Simulation summary

Task: estimate the HSE06 on r2SCAN geometries result for an O atom (bonded to 3 In and 1 Zn; 3.17 Å from the defect) at an O vacancy holding one H (charge +1; as H on metal; the missing O was bonded to 3 In and 1 Ga; nearest metals Ga at 1.9 Å, In at 2.2 Å, In at 2.4 Å, In at 2.6 Å and Zn at 3.3 Å) in low-density a-InGaZnO4 model with ρ = 5.53 g·cm⁻³ (remark: such values missed their lab check; a learned potential made the glass; includes a lasting rearrangement of the glass).
Answer: ¹⁷O QCC (C_Q) -1.64 MHz